We ran DFT-PBEsol on a (001) film of cobalt (about 14 Å thick) and found that its work function is 4.78 eV.
When In substituting for Mo in a sheet of WMoS4 (under +1% of biaxial strain in its plane, 25% In) is calculated with DFT-PBEsol, the work function is 5.49 eV.
When the (001) surface plane of silver (8.0 Å film) is calculated with DFT-PBEsol, the work function is 4.36 eV. In experiments on it, the work function is 4.64 eV (fcc, single crystal, (001) face).
We ran DFT-PBE on the (112̄0) surface plane of γ-molybdenum monocarbide (P6̄m2) (8.7 Å film) and found that its work function is 4.23 eV. Measurements on MoC (phase not stated) find a work function of 3.8 eV.
When a sheet of Br₃ClCuMg (Cm) (1 layer) is calculated with PBE+D3(BJ) (remark: doubtful), the work function is 6.45 eV.
When the (001) surface plane of B20 cobalt monosilicide (11.0 Å film) is calculated with WC, the work function is 4.42 eV. In the lab, CoSi (P213) shows a work function of 4.87 eV (polycrystal).
When the (110) surface of Heusler LiAg2Sn (Fm-3m) (6.9 Å film) is calculated with DFT-PBE, the work function is 4.19 eV.
When the (110) surface plane of TiW₆ (C2/m) (8.6 Å film) is calculated with DFT-PBEsol, the work function is 4.61 eV.
We ran DFT (LDA) on a sheet of NbS₂Te₂Zr (P2/m) (1 layer) and found that its work function is 5.04 eV.
When a (111) film of Rh (about 11 Å thick) is calculated with RPBE, the work function is 5.00 eV.
When the (10-10) surface of WN (P63/mmc) (9.8 Å film) is calculated with DFT-PBE, the work function is 4.46 eV. In the lab, WN (phase not stated) shows a work function of 5 eV (capacitor top electrode material).
We ran DFT-PBEsol on the (112̄0) surface plane of IrRu (P6̄m2) (6.8 Å film) and found that its work function is 4.71 eV.
We ran DFT-HSE06 on S incorporated on the I sublattice (SI) in a sheet of ILuPTl (25% S) (remark: doubtful) and found that its work function is 5.67 eV.
We ran AM05 on a (010) film of titanium monosilicide (about 8 Å thick, with Ta for the outermost Ti) and found that its work function is 3.59 eV.
When a sheet of Fe2SSe (P4mm) (5 layers) is calculated with PBE+D3(BJ) (remark: doubtful), the work function is 4.80 eV.
When a sheet of HfSe₈Ti₂Zr (P2/m) (1 layer) is calculated with DFT (LDA), the work function is 5.56 eV.
We ran DFT (LDA) on the (010) surface of CrTaN2 (Cm) (4.1 Å film) (remark: not the ground state) and found that its work function is 3.73 eV.
We ran PW91 on the (112̄0) surface plane of SSeTi₂ (P6̄m2) (11.5 Å film) and found that its work function is 3.78 eV.
When the (100) surface plane of InN₂Y (P4/nmm) (5.2 Å film) is calculated with DFT-PBEsol, the work function is 3.66 eV.
We ran DFT-r2SCAN on a neutral Pd antisite on the Se site (PdSe) (next to 3 Ta) in a sheet of PdSe₅Ta₂ (32-atom cell) (remark: doubtful) and found that its work function is 5.03 eV.
We ran DFT-PBE on the (101̄0) surface plane of indium phosphide (P6₃/mmc) (10.1 Å film) and found that its work function is 5.32 eV. In experiments on InP (zincblende, F-43m), the work function is 4.65 eV.
We ran MS2 on the (010) surface of TaWGeSi3 (Amm2) (4.6 Å film) and found that its work function is 4.48 eV.
We ran DFT-r2SCAN on the (001) surface of MoPt2-type VPt2 (Immm) (8.4 Å film) and found that its work function is 5.20 eV.
When the (001) surface plane of FeB-type titanium monoboride (4.6 Å film) is calculated with DFT-PBE, the work function is 3.83 eV.
When a sheet of tantalum ditelluride (R3̄m) (3 layers) is calculated with DFT (LDA), the work function is 4.70 eV.
We ran DFT-PBEsol on the (100) surface of FeCoPt (Imm2) (5.3 Å film) and found that its work function is 4.68 eV.
We ran DFT-PBE on the (100) surface plane of Al₃AuLa (I4mm) (6.6 Å film) and found that its work function is 3.91 eV.
When a sheet of HfTaTe4 (P2/m) (1 layer) is calculated with DFT (LDA), the work function is 4.59 eV.
When the (112̄0) surface plane of CaCu₂Sn₂Zr (R3m) (6.7 Å film) is calculated with DFT-PBE, the work function is 3.88 eV.
We ran DFT-PBE on the (112̄0) surface plane of Al₂InSbSr (P3m1) (6.8 Å film) and found that its work function is 3.63 eV.
We ran RPBE on a (010) film of FeCoB2 (about 8 Å thick (on the ordered crystal's own axes)) and found that its work function is 4.29 eV.
We ran DFT-PBE on the (100) surface plane of O₄TiV (Cmmm) (13.0 Å film) (remark: doubtful) and found that its work function is 5.66 eV.